| Compound | Case | Method | Remark | Vertical level above valence band (charge 0 to +1) [eV] | Vertical level below conduction band (charge 0 to +1) [eV] |
|---|---|---|---|---|---|
| amorphous HfSiO4 | interstitial Li, mean over sites | HSE06 | this method missed its lab check; a learned potential made the glass; only 1 of 6 sites gave a value | 3.16 | 2.69 |